Task: estimate the r2SCAN+rVV10 result for CuTeCl (#5).
Answer: density 4.63 g/cm³, energy above competing phases 51 meV/atom and cohesive energy 3.06 eV/atom

Q: What does r²SCAN give for ThCoIn (#62) (treated as non-magnetic)?
A: The density is 10.68 g/cm³, the cohesive energy is 4.62 eV/atom and the states at Fermi level is 0.702 per eV per atom.

Task: estimate the r²SCAN result for monoclinic Na2CO3 (treated as non-magnetic).
Answer: density 2.61 g/cm³ and cohesive energy 4.92 eV/atom
When Na2CO3 (C2/m) is measured, the density is 2.533 g/cm³ and the cohesive energy is 2809.5 kJ/mol, or 4.8531 eV per atom (enthalpy of atomisation at 298.15 K).

Q: What does r²SCAN give for La2NbSiN5 (Cc)?
A: The density is 6.32 g/cm³, the energy above competing phases is -17 meV/atom and the cohesive energy is 6.30 eV/atom.

Q: What does r²SCAN give for UPt2 (#63)?
A: The density is 17.68 g/cm³, the energy above competing phases is 47 meV/atom, the cohesive energy is 6.52 eV/atom and the states at Fermi level is 0.68 per eV per atom.

Q: What does r²SCAN give for ErMo2Al4C (I4/mmm)?
A: The density is 6.31 g/cm³, the energy above competing phases is 250 meV/atom and the states at Fermi level is 0.51 per eV per atom.

Q: What does r2SCAN+rVV10 give for BaCdAsF (#129)?
A: The density is 6.21 g/cm³, the energy above competing phases is -31 meV/atom and the cohesive energy is 3.99 eV/atom.

Q: What does r²SCAN give for BaCO3 (#59)?
A: The density is 4.93 g/cm³, the energy above competing phases is 47 meV/atom and the cohesive energy is 6.04 eV/atom.
In the lab, BaCO3 (Pnma) shows a density of 4.29 g/cm³ (293 K).

Task: estimate the r²SCAN result for Ta3CoB2 (Amm2).
Answer: density 13.87 g/cm³, energy above competing phases 73 meV/atom, cohesive energy 7.41 eV/atom and states at Fermi level 0.32 per eV per atom

Task: estimate the GGA-PBE result for Fe2CoSn3 (#65).
Answer: density 8.23 g/cm³, energy above competing phases 18 meV/atom, cohesive energy 4.07 eV/atom and states at Fermi level 0.70 per eV per atom

Q: What does r²SCAN give for Gd4O2N2Se (#166)?
A: The density is 8.37 g/cm³, the energy above competing phases is 74 meV/atom and the cohesive energy is 6.33 eV/atom.

Task: estimate the r²SCAN result for Mn3SnB (#221).
Answer: density 6.74 g/cm³, energy above competing phases 100 meV/atom, cohesive energy 3.95 eV/atom and states at Fermi level 0.48 per eV per atom

Task: estimate the r²SCAN result for Li4TiO4 (#42).
Answer: density 2.56 g/cm³, energy above competing phases 44 meV/atom and cohesive energy 5.03 eV/atom

Task: estimate the r2SCAN+U result for Cr3F7 (#63).
Answer: density 3.26 g/cm³ and energy above competing phases 65 meV/atom

Q: What does GGA-PBE give for MnGeAs2 (I-42d)?
A: The density is 4.88 g/cm³, the energy above competing phases is 167 meV/atom and the cohesive energy is 3.37 eV/atom.

Task: estimate the GGA-PBEsol result for AgCd2InSe4 (#82).
Answer: density 5.72 g/cm³

Task: estimate the r²SCAN result for Ag2V4O11 (#8).
Answer: density 4.39 g/cm³, energy above competing phases 40 meV/atom and cohesive energy 5.35 eV/atom

Q: What does r2SCAN+rVV10 give for CuFeO(OH)2F (P21)?
A: The density is 4.53 g/cm³ and the cohesive energy is 4.26 eV/atom.

Q: What does r²SCAN give for RbScTa2O7 (#119)?
A: The density is 6.98 g/cm³, the energy above competing phases is 56 meV/atom and the cohesive energy is 6.83 eV/atom.

Q: What does r2SCAN+rVV10 give for Tl2Hg2CdTe4 (#15)?
A: The density is 8.15 g/cm³ and the cohesive energy is 2.26 eV/atom.

Task: estimate the r²SCAN result for Mn2TeSe (#160).
Answer: density 4.70 g/cm³ and cohesive energy 3.56 eV/atom

Q: What does r2SCAN+rVV10 give for Pd2HgTe (#225)?
A: The density is 12.10 g/cm³, the cohesive energy is 3.15 eV/atom and the states at Fermi level is 0.526 per eV per atom.

Task: estimate the r2SCAN+U result for Ba2La2Mn4O11 (#47).
Answer: density 6.45 g/cm³, energy above competing phases 10 meV/atom and states at Fermi level 0.01 per eV per atom

Q: What does r²SCAN give for MoGe2 (Pnma)?
A: The density is 8.50 g/cm³, the energy above competing phases is -75 meV/atom, the cohesive energy is 4.61 eV/atom and the states at Fermi level is 0.10 per eV per atom.
When MoGe2 (β, MoSi2 type, I4/mmm) is measured, the density is 8.91 g/cm³ (calculated from X-ray cell).